Calculated properties

Calculations on fluorinated anatase TiO2(101), with 5.2 terminal F and 5.2 bridging F per nm², after replacing 5.2 O per nm² by 2 F each (1.16 nm² cell) with r2SCAN+rVV10 (remark: a rebuilt layer, which a real surface needn't reach; from a provisional projection) yield an initial-state average ICOHP of the back bonds to O left unbroken, for surface Ti that gains 1 added F neighbors of -4.30 eV and a mean ICOHP per intact Ti–O back bond in the modified surface, surface Ti carrying 1 added F of -4.39 eV.

With r2SCAN+rVV10, we obtain for a rearranged, initially bare monoclinic ZrO2(001) surface in which 2.8 O atoms per nm² have each been replaced by 2 Br (surface unit cell of 1.07 nm²) (remark: a rebuilt layer, which a real surface needn't reach; from a provisional projection) an initial-state average ICOHP of the back bonds to O left unbroken, for surface Zr that gains 2 added Br neighbors of -4.42 eV and a mean ICOHP per intact Zr–O back bond in the modified surface, surface Zr carrying 2 added Br of -4.59 eV.

With r2SCAN+rVV10, we obtain for the originally bare (1-102) face of alpha-Al2O3 with 0.8 oxygen atoms removed per square nanometer and 2 Cl put in place of each (surface unit cell of 1.22 nm²) (remark: from a provisional projection) an initial-state average ICOHP of the back bonds to O left unbroken, for surface Al that gains 1 added Cl neighbors of -4.84 eV and a mean ICOHP per intact Al–O back bond in the modified surface, surface Al carrying 1 added Cl of -4.61 eV.

With r2SCAN+rVV10, we obtain for a rearranged form of α-cristobalite SiO2(101) with NH2, after replacing 3.7 NH2 per nm² by F (1.63 nm² cell) (remark: from a provisional projection; the surface is metastable, as it has a lower form) an initial-state average ICOHP of the back bonds to O left unbroken, for surface Si that gains 1 added F neighbors of -8.88 eV and a mean ICOHP per intact Si–O back bond in the modified surface, surface Si carrying 1 added F of -9.13 eV.